{"formula": "Am1 Na1 P2 S6", "sg": "P-1, triclinic", "xc": "r²SCAN", "volume [Å³/atom]": 23.6}
{"formula": "Cr2 Mn1 Sc1 Se6", "sg": "R3, rhombohedral", "xc": "r²SCAN", "volume [Å³/atom]": 21.4}
{"formula": "Ti3VFe8", "sg": "R3m", "xc": "r²SCAN", "volume [Å³/atom]": 13.1}
{"formula": "Ca3 Mg1 N2", "sg": "C2/m, monoclinic", "xc": "r2SCAN+rVV10", "volume [Å³/atom]": 21.8}